DD-PBE0 on HSE06 geometries predicts that a boron dopant on a germanium site in α-quartz GeO2 (charge 0, spin 1/2, about C1 symmetry, nucleus: Ge with 4 O at 1.73 to 1.78 Å, 1.78 Å from the atom with the most spin) (remark: the sign means little, as η is near 1) has a germanium-73 quadrupole coupling constant (QCC) of 7.52 MHz.